When CaRhH$_7$ (space group Cm) is calculated with r2SCAN, the net magnetic moment μ is 0.00 μB/atom.

When LiGeSb (space group F$\bar{4}$3m) is calculated with r2SCAN, the net magnetic moment μ is 0.00 μB/atom.

When Pa$_3$Ni$_6$Ga$_5$ (space group Immm) is calculated with r2SCAN, the net magnetic moment μ is 0.00 μB/atom.

We ran r²SCAN+rVV10 on Zr$_2$AsTe$_2$ (space group R$\bar{3}$m) and found that its net magnetic moment μ is 0.00 μB/atom.

We ran r2SCAN on BaNH (barium imide) (space group I4mm) and found that its net magnetic moment μ is 0.00 μB/atom.

When L10 ZrHg is calculated with PBEsol, the net magnetic moment μ is 0.00 μB/atom.

We ran r2SCAN on PbCuScS$_3$ (space group P2$_1$/m) and found that its net magnetic moment μ is 0.00 μB/atom.

We ran r²SCAN+rVV10 on ScH (scandium monohydride) (space group F$\bar{4}$3m) and found that its net magnetic moment μ is 0.07 μB/atom.

We ran r2SCAN on Rb$_2$Li$_6$Pd (space group Fm$\bar{3}$m) and found that its net magnetic moment μ is 0.04 μB/atom.

We ran PBEsol on Sr3Ir4Zn4 (space group I-43m) and found that its net magnetic moment μ is 0.00 μB/atom.

We ran r2SCAN on CaYbIn$_4$ (space group P$\bar{6}$m2) and found that its net magnetic moment μ is 0.00 μB/atom.

When Na2HgBi (space group Fm-3m) is calculated with r²SCAN+rVV10, the net magnetic moment μ is 0.00 μB/atom.